* breakdown of CH3C(O)2CHC(C)O already adsorbed on iridium (100) into CH3C(O)O* and CHC(C)O*: r²SCAN+rVV10//rev-vdW-DF2 (remark: the same calculation in rev-vdW-DF2 missed its lab check) activation barrier from the adsorbed reactant 0.91 eV
* atomic N adsorbed on bare zinc-blende ZnS(110), adsorbate surface density 0.82 × 10¹⁸ m⁻²: HSE06-D3//r²SCAN+rVV10 (remark: the same calculation in r2SCAN+rVV10 missed its lab check; a bond of the surface opens) adsorption energy (negative if bound) -2.08 eV, adsorption energy (against half a free N2 molecule) 2.82 eV
* amorphous In-Ga-Zn oxide (In:Ga:Zn = 3:1:1), O atom (bonded to 3 In and 1 Ga; 2.61 Å from the defect) at interstitial H (charge -1; as a hydroxyl; nearest metals Zn at 2.3 Å, In at 2.4 Å, In at 2.5 Å, In at 3.0 Å and In at 3.2 Å): HSE06 on r²SCAN geometries (remark: such values missed their lab check; a learned potential made the glass; it may ionize in a larger cell; metals trap two of the electrons, and in HSE06 such forms are almost never as stable as charge +1) quadrupole coupling C_Q of ¹⁷O 3.64 MHz
* baddeleyite (zirconium(IV) oxide), C-La pair (C_O–La_Zr), O site (3 × Zr, 2.05–2.16 Å), q = +3: r²SCAN Bader charge of O (one atom 1.7 Å from the defect's centre) -1.32 e, Bader charge of O (one atom 2.4 Å from the defect's centre) -1.30 e, Bader charge of O (one atom 2.7 Å from the defect's centre) -1.35 e, Bader charge of Zr (one atom 2.7 Å from the defect's centre) 2.60 e, Bader charge of O (one atom 2.8 Å from the defect's centre) -1.36 e, Bader charge of O (mean over 2 atoms 2.9 Å from the defect's centre) -1.31 e
* normal Si–Si bond plus 2 extra H atoms near the interface of SiO2 with Si0.75Ge0.25(001) pseudomorphically strained to Si, 1.5 Å from interface 1 on the Si0.75Ge0.25 side: HSE06 (remark: one site in one model) net spin moment (charge state +2) 0.00 μB
* clean amorphous HfO2 surface, C atom (bonded to 3 H and C) of intact adsorbed EtOH, adsorbed at a surface density of 0.84 × 10¹⁴ per cm²: HSE06 ΔSCF on r²SCAN+rVV10 geometries (remark: not checked against measurements; one small patch, and a learned potential made the glass; at best metastable, as a reacted form is lower) core-level C 1s binding-energy shift (relative to C bonded to 3 H and C in gaseous EtOH) -0.12 eV
* TiAl3 (I4/mmm), Mn migration by the vacancy mechanism, starting from Mn on Al's site and a vacancy of Al, whose lowest pair has Mn moved to Ti's site, rich limits set by the pure elements or spontaneous vacancies, ignoring other compounds: PBEsol on r²SCAN geometries (remark: the same calculation in r2SCAN missed its lab check; a lower, disordered structure isn't counted; an upper bound; diffusion in real samples may be far faster) activation energy of diffusion with equilibrium vacancies (Ti-rich) 2.75 eV, activation energy of diffusion with equilibrium vacancies (Al-rich) 3.29 eV
* sinoite (disilicon dinitride oxide), substitutional Bi impurity at the Si site, charge 0, spin 1/2, about C1 symmetry, nucleus: Si with 1 O at 1.63 Å and 3 N at 1.68 to 1.72 Å, 4.67 Å from the atom with the most spin: HSE06 (remark: the isotropic part lacks core polarization) principal ²⁹Si hyperfine value (smallest in size) 7.96 MHz, principal ²⁹Si hyperfine value (middle in size) 9.73 MHz, principal ²⁹Si hyperfine value (largest in size) 10.2 MHz
* ligand redistribution InHF2(g) + BH3(g) → InH2F(g) + BH2F(g): ωB97X-D3(BJ) In-H distance (new bond in the first product) 1.70 Å, In-H Mayer bond order (new bond in the first product) 0.95, Hirshfeld charge on the In in the first product 0.63 e, B-F distance (new bond in the second product) 1.32 Å, B-F Mayer bond order (new bond in the second product) 1.21, Hirshfeld charge on the B in the second product 0.26 e
* clean alpha-Al2O3 (0001), ordered monolayer of the carboxylic acid C12H25NO2 (R-COOH → RCOO* + H*, R = 11-aminoundecyl, H* on a surface anion), 5.11 molecules/nm², 1 per cell: rev-vdW-DF2 (remark: this kind of calculation missed its lab check; such changes were mostly too negative) change in work function on coating (the step in the vacuum level, with no band bending) -0.54 eV
* ligand redistribution MoO2Br2(g) + TiCl4(g) → MoO2BrCl(g) + TiBrCl3(g): ωB97M-V//ωB97X-D3(BJ) (remark: not checked against measurements) reaction enthalpy at 298 K 5.1 kJ/mol, Gibbs energy of reaction at 100 °C and 1 bar -1.3 kJ/mol, Gibbs energy of reaction at 200 °C and 1 bar -2.9 kJ/mol, Gibbs energy of reaction at 300 °C and 1 bar -4.5 kJ/mol, Gibbs energy of reaction at 400 °C and 1 bar -6.1 kJ/mol
* (111) surface of germanium with every outermost atom terminated by a single hydrogen atom, etch step (*Ge)SiH3 + HCl(g) → *GeH + SiH3Cl(g) (HCl breaking the last Si-Ge back bond), A_cell = 1.25 nm²: r²SCAN+rVV10 (remark: not checked against measurements) adsorption energy before reaction (negative if bound) -0.16 eV, reaction energy (from the separated reactants to the separated products) -0.48 eV, reaction energy (from the separated reactants to the adsorbed products, before desorption) -0.67 eV, desorption energy of the gaseous product 0.19 eV